{"formula": "Cd2Be2S3Se", "sg": "R3m", "case": "-1% uniaxial strain parallel to [1-100]", "xc": "r2SCAN meta-GGA", "low-frequency dielectric constant": 9}
{"formula": "barium hexafluoronickelate(IV)", "sg": "R-3", "xc": "PBEsol+U", "volume per atom [Å3/atom]": 14}
{"formula": "Mg2LaNbO6", "sg": "I4/m", "xc": "r2SCAN meta-GGA", "volume per atom [Å3/atom]": 14}
{"formula": "Ti3Mo5", "sg": "Im-3m", "xc": "GGA-PBEsol", "room-temperature resistivity [μΩ cm]": 17}
{"formula": "PtNi2Ga", "sg": "P4/mmm", "xc": "GGA-PBEsol", "ΔHf [eV/atom]": -0.4}
{"formula": "La3PS2", "sg": "C2/m", "xc": "PET-OMAD-S (machine-learned potential)", "volume per atom [Å3/atom]": 25}
{"formula": "Ga2Al2N3As", "sg": "P3m1", "case": "at 10 GPa", "xc": "r2SCAN meta-GGA", "lowest zone-center optical phonon frequency (negative if imaginary) [1/cm]": 41.92}
{"formula": "NaCuHgSnSe4", "sg": "I-4", "case": "(110) in-plane biaxial strain of -1.2%", "xc": "r2SCAN+rVV10", "strain-induced change in total energy [meV per atom]": 1.903, "direction-averaged in-plane stress σip (positive for tension) [GPa]": -0.941}
{"formula": "CGeSi3", "sg": "R3m", "xc": "PET-OMat-S (machine-learned potential)", "lowest zone-center optical phonon frequency (negative if imaginary) [1/cm]": 65.32}
{"formula": "NaLiCdO2", "sg": "C2/m", "xc": "GGA-PBEsol", "bulk modulus [GPa]": 54}
{"formula": "MgPbSe2", "sg": "P-3m1", "xc": "GGA-PBEsol", "remark": "without LO-TO splitting", "highest-frequency Γ mode without LO–TO splitting [1/cm]": 246}
{"formula": "barium fluorotitanate", "sg": "Fm-3m", "xc": "DFT-LDA", "ΔHf [eV/atom]": -4.0}